r2SCAN gives HfTiRu in Imma an EFG tensor eigenvalue Vzz for Hf of 8.45 ×10²¹ V/m², an electric field gradient asymmetry η at the hafnium nucleus of 0.01, an unsigned quadrupole coupling constant (QCC) of Hf of 688 MHz, a frequency of the uppermost Hf NQR line of 147 MHz, an EFG tensor eigenvalue Vzz for Ti of 2.89 ×10²¹ V/m² and an electric field gradient asymmetry η at the titanium nucleus of 0.12. r2SCAN gives Rh2Be7 in Cmcm a formation energy per atom of -0.46 eV/atom. r2SCAN gives In₇Ag₄La₃ in C2/m, no. 12 a formation energy per atom of -0.47 eV/atom. r2SCAN gives In₃La₈ in C2/m, no. 12 a formation energy per atom of -0.39 eV/atom.